First-principles data

The neutral silicon self-interstitial in ordered Ge0.4Si0.6 (I-4m2) (30-atom simulation cell) was studied in AM05, where its calculated energy of the lowest unoccupied state relative to the highest occupied state equals 0.000 eV.
Ge substituting for Al (next to 4 P) in Al4P3As (Pmm2) (1 in 16) was studied in r2SCAN (remark: doubtful: the moment doesn't fit the electron count, so bands are partly filled on this k-mesh), where its calculated maximum bandgap in the neighbourhood of the Fermi energy equals 1.512 eV and its calculated energy of the lowest unoccupied state relative to the highest occupied state equals 0.000 eV.
Within r²SCAN+D3(BJ)-ATM, a neutral hydrogen interstitial defect in barium gold phosphide (Ba2AuP) (R-3m) (28-atom cell, chemical potentials of the pure elements) (remark: doubtful) is found to have a defect formation energy of -0.1 eV.
Within rev-vdW-DF2, ordered Sr2.5Ca0.5Zn2 (P4/mmm) is found to have a density of states within about 0.2 eV of the Fermi energy of 0.808 states/eV per atom.
Within HISS, LaNaO8S2 (P-1) is found to have a calculated maximum bandgap in the neighbourhood of the Fermi energy of 8.747 eV and a calculated energy of the lowest unoccupied state relative to the highest occupied state of 8.747 eV.
FeNi7 (P-6m2) was studied in EAM (force field), where its shear modulus (VRH average) equals 65.72 GPa, its polycrystalline Young's modulus (Hill) equals 172.1 GPa, its elastic stiffness coefficient c11 equals 280.1 GPa, its elastic stiffness coefficient c12 equals 140.2 GPa, its elastic stiffness coefficient c13 equals 71.37 GPa and its elastic stiffness coefficient c33 equals 246.1 GPa.
calcium scandium copper germanide (CaScCu2Ge2) (P-3m1) was studied in r2SCAN, where its density of states within about 0.4 eV of the Fermi energy equals 0.345 states/eV per atom.
Within HSE06, an ultrathin sheet of brucite-type CoH2O2 (number of layers: 2) is found to have a magnetization M of 0.6 μB/atom.